PBE gives BiFe2AlO6 [R3] (-2.4% (0001) biaxial strain) a conduction-band effective mass of 1.79 mₑ.
r2SCAN+D3(BJ) predicts that GaS [R3m] (+3.6% strain applied along the [0001] axis) has a conduction-band effective mass of 0.48 mₑ.
PBE gives Ba3ZrSn2O9 [P-3m1] a conduction-band effective mass of 0.33 mₑ.
GLLB-SC predicts that zinc-blende AlN (+2% (111) biaxial strain) (remark: doubtful) has a conduction-band effective mass of 0.29 mₑ.
PBEsol gives Mg3Zn2O5 [R-3m] (at 2 GPa) a conduction-band effective mass of 0.31 mₑ.
AM05 predicts that ZrGeSi2O8 [C2/m] (external pressure of 6 GPa) has a conduction-band effective mass of 1.02 mₑ.
r2SCAN predicts that In3AlO6 [R3] (+1.6% (0001) biaxial strain) has a conduction-band effective mass of 0.21 mₑ.
LDA gives Bi4S3Te3 [Cm] a conduction-band effective mass of 0.33 mₑ.
LDA predicts that ZrSn4S8Se2 [P3m1] (+0.5% (0001) biaxial strain) has a conduction-band effective mass of 0.53 mₑ.
GLLB-SC predicts that HfSi5N8 [Pm] has a conduction-band effective mass of 0.97 mₑ.
r2SCAN predicts that Pb2CuTeO6 [I4/m] (+2% biaxial strain in the (001) plane, other dimensions held) has a conduction-band effective mass of 1.58 mₑ.
PBE gives an ultrathin sheet of In3GaSe4 (uniaxially strained in-plane by +4.8%, normal to a shortest lattice vector, remaining dimensions unchanged) a conduction-band effective mass of 0.16 mₑ.
PBEsol predicts that GeSiO4 [C2/c] has a conduction-band effective mass of 0.51 mₑ.
TPSS predicts that MgGeHf2O6 [R3] has a conduction-band effective mass of 1.68 mₑ.
PBEsol predicts that Mg2Zn3O5 [Cm] has a conduction-band effective mass of 0.24 mₑ.
vdW-DF gives Sr2LaRuO6 [R-3] (+3% (11-20) biaxial strain) (remark: doubtful) a conduction-band effective mass of 0.82 mₑ.